[DFT (PBEsol)] monoclinic Hf1 Ni1 Pt2 Si4 (Pm), Si-site Ge (Ge_{Si}) (next to 2 Ni), 1-in-16 replacement: substitution energy E_sub = 0.38 eV
[DFT (PBEsol)] monoclinic Mg6 S1 Se5 (C2/m) (remark: doubtful): electron effective mass m* = 0.29 m_0
[LDA (VWN)] Sr3Rh4Zn2, (001) film, about 8 Å thick (on the ordered crystal's own axes), with Pd for the outermost Rh (remark: doubtful): D(E) averaged from about 0.2 eV below to about 0.2 eV above E_F = 0.724 states/eV per atom
[r2SCAN meta-GGA] tetragonal Rh6 Sn1 W1 (P4/mmm), neutral W vacancy (V_{W}), supercell of 32 atoms: D(E) averaged from about 0.4 eV below to about 0.4 eV above E_F = 0.819 states/eV per atom
[DFT (PBEsol)] GaAlAsSb (P3m1), neutral Al-on-As antisite, 36-atom cell, from the pure elements: formation enthalpy = 2.19 eV
[HSE06 hybrid DFT] TaNbSi (Fmmm), (110) surface, 4.4 Å film: calculated E_g = 0.00 eV
[r²SCAN+SOC] Rh2ZnB (P21/m), neutral Zn vacancy, 32-atom cell, from the pure elements (remark: doubtful: it includes the strain energy of another functional's geometry): formation enthalpy = 2.00 eV
[MACE-MPA-0 (machine-learned potential)] tetragonal Br1 Cl4 Cs2 I1 Ir1 (I4mm): cell volume per atom = 36.2 Å3/atom